Zn2Cu3Y2 (space group C2/m, No. 12)
functional: r2SCAN
average volume of yttrium atoms by Bader partitioning: 16.1 Å^3
average volume of copper atoms by Bader partitioning: 17.6 Å^3
average volume of zinc atoms by Bader partitioning: 19.0 Å^3

MgFeSiO4 (space group Pnma)
functional: r2SCAN+U
electron effective mass m*: 12.00 mₑ

In2Pd9La (space group P4/mmm, No. 123)
functional: r2SCAN
average La Bader charge: 1.46 e
average Pd Bader charge: -0.35 e
average In Bader charge: 0.84 e

CdSiTeO6 (space group P-31c, No. 163)
functional: r2SCAN
shortest Si–O distance: 1.80 Å
shortest Te–O distance: 1.92 Å
shortest Cd–O distance: 2.32 Å

Sn2InPd (space group P21/m, No. 11)
functional: r2SCAN
magnitude of C_Q(In): 167 MHz
highest NQR transition frequency for In: 25.6 MHz
main component V_zz of the EFG tensor at Sn: -5.71 ×10²¹ V/m²
η of the EFG at Sn: 0.96

Sn2Ca6NH (space group Fm-3m, No. 225)
functional: r2SCAN
electron density-of-states effective mass: 0.44 mₑ
conduction band effective density of states N_c at room temperature: 7.3e+18 cm⁻³
E_CB2 − E_CB1: 0.00 eV
valence-band hole effective mass: 0.35 mₑ
m_h* (DOS): 1.9 mₑ
300 K effective density of valence-band states N_V: 6.6e+19 cm⁻³

Ca3Tl2I8 (space group C2/m, No. 12)
functional: r2SCAN+rVV10
main component V_zz of the EFG tensor at Tl: -6.66 ×10²¹ V/m²
η of the EFG at Tl: 0.35

Cs2GeH4 (space group P21/m, No. 11)
functional: r2SCAN+rVV10
number of 1s electrons per hydrogen atom in filled states: 1.3
occupied H 1s band center relative to the valence band maximum: -3.00 eV

AgCsBr2 (space group Cmcm, No. 63)
functional: r2SCAN+rVV10
number of 5p electrons per cesium atom in filled states: 6.0
occupied Cs 5p band center relative to the valence band maximum: -7.82 eV
number of 4d electrons per silver atom in filled states: 9.9
occupied Ag 4d band center relative to the valence band maximum: -2.39 eV
number of 4p electrons per bromine atom in filled states: 5.7
occupied Br 4p band center relative to the valence band maximum: -2.31 eV

potassium pyrosulphate (space group C2/c, No. 15)
functional: r2SCAN
C46: -4.7 GPa

YCaON (space group P4/mmm, No. 123)
functional: r2SCAN
hydrostatic pressure coefficient of the energy gap: -13.5 meV/GPa
calculated band gap volume deformation potential: 1.92 eV
calculated slope of the minimum direct gap vs. ln(V/V_0): 1.92 eV
inverse volume compressibility: 143 GPa

La3NiPt3 (space group Imm2)
functional: r2SCAN
ħω_p (intraband, unscreened): 3.38 eV
smallest principal Drude plasma energy ħω_p: 2.41 eV
lowest volume plasmon energy E_p: 11.24 eV
α_s (opaque sample): 46 %
visible light transmittance of a 10 nm film: 28 %
hyperbolic window width: 0.00 eV

TlK2SbCl6 (space group R3, No. 146)
functional: r2SCAN+rVV10
average K Bader charge: 0.87 e
average Tl Bader charge: 0.75 e
average Sb Bader charge: 1.70 e
average Cl Bader charge: -0.70 e

CoV2O6·2H2O (space group Pnma, No. 62)
functional: r2SCAN+U
formation energy from the elements: -1.71 eV/atom

Bi4B4O14 (space group P-1, No. 2)
functional: r2SCAN
electron density-of-states effective mass: 1.1 mₑ
conduction band effective density of states N_c at room temperature: 2.9e+19 cm⁻³
gap to the next-higher conduction band in the same spin channel: 0.32 eV
energy offset to the CBM of the other spin channel: 2.93 eV
valence-band hole effective mass: 1.7 mₑ
m_h* (DOS): 2.2 mₑ

AlZn2Mg2 (space group P4/mbm, No. 127)
functional: r2SCAN
ω_p: 7.62 eV
rms electron group velocity at E_F: 11.3 ×10⁵ m/s
ρ_0λ product: 10.0 ×10⁻¹⁶ Ω m²
minimum plasma frequency: 7.19 eV
Drude plasma energy (maximum over directions): 8.42 eV
figure of merit ρλ along the optimal transport axis: 8.59 ×10⁻¹⁶ Ω m²

Tc2FeNaO8 (space group C2/m, No. 12)
functional: r2SCAN+U
total magnetic moment per atom: 0.25 μB per atom

Co2Mg2Si (space group P4/mbm, No. 127)
functional: r2SCAN
formation energy from the elements: -0.11 eV/atom

CmTaO4 (space group P2/c, No. 13)
functional: r2SCAN
E_hull: 0.0 meV atom⁻¹
atomisation energy per atom: 7.27 eV/atom
calculated density: 10.41 g/cm3
total moment μ_tot: 0.00 μB per formula unit
formation energy per atom including spin-orbit coupling: -3.405 eV/atom

La2Ag4Zn3In (space group P-4m2)
functional: r2SCAN
ħω_p (intraband, unscreened): 4.78 eV
smallest principal Drude plasma energy ħω_p: 4.15 eV
lowest volume plasmon energy E_p: 10.84 eV
localized surface plasmon resonance quality factor −ε_1/ε_2 at 633 nm: 0.75
α_s (opaque sample): 31 %
visible light transmittance of a 10 nm film: 38 %

ZrY3O6 (space group R-3, No. 148)
functional: r2SCAN
average volume of yttrium atoms by Bader partitioning: 13.3 Å^3
average volume of zirconium atoms by Bader partitioning: 14.0 Å^3
average volume of oxygen atoms by Bader partitioning: 15.2 Å^3

AgCrO2F2 (space group P21/m)
functional: r2SCAN+U
mean atomic volume: 12.4 Å³ per atom

In2Ti4C (space group I41/amd, No. 141)
functional: r2SCAN
main component V_zz of the EFG tensor at In: -7.68 ×10²¹ V/m²
η of the EFG at In: 0.85
magnitude of C_Q(In): 143 MHz
highest NQR transition frequency for In: 22.4 MHz
main component V_zz of the EFG tensor at C: 0.42 ×10²¹ V/m²
η of the EFG at C: 0.00

AuAg2Ba6I3 (space group C2/m, No. 12)
functional: r2SCAN+rVV10
main component V_zz of the EFG tensor at Ag: -0.96 ×10²¹ V/m²
η of the EFG at Ag: 0.10

Ag2Mg2SeO6 (space group C2/m)
functional: r2SCAN
modulus of rigidity (G): 36.5 GPa
modulus of elasticity in tension: 96.0 GPa
Poisson coefficient: 0.32
calculated density: 5.19 g/cm3
inverse volume compressibility: 75.0 GPa
universal anisotropic index: 11

K2CeAlSi4O12 (space group C2/c)
functional: r2SCAN+U
electron effective mass m*: 49.00 mₑ

RhCuTl2F6 (space group Fm-3m, No. 225)
functional: r2SCAN
shortest Rh–F distance: 2.05 Å
shortest Cu–F distance: 2.12 Å
shortest Tl–F distance: 2.95 Å

Mg6ZnIn12 (space group R-3)
functional: r2SCAN
average Mg Bader charge: 1.44 e
average Zn Bader charge: -1.08 e
average In Bader charge: -0.63 e

SrPtAuSn2 (space group P4/nmm)
functional: r2SCAN
number of 5p electrons per tin atom in filled states: 3.0
occupied Sn 5p band center relative to the Fermi level: -3.11 eV

Ga2Pt8Ni (space group C2/m, No. 12)
functional: r2SCAN
total magnetic moment per atom: 0.11 μB per atom

rock-salt RbCl (space group Fm-3m)
functional: r2SCAN+rVV10
average volume of rubidium atoms by Bader partitioning: 28.9 Å^3
average volume of chlorine atoms by Bader partitioning: 39.9 Å^3

Mn2CdPbBr8 (space group P2/m, No. 10)
functional: r2SCAN+U+rVV10
shortest Mn–Br distance: 2.70 Å
shortest Cd–Br distance: 2.75 Å
shortest Pb–Br distance: 2.96 Å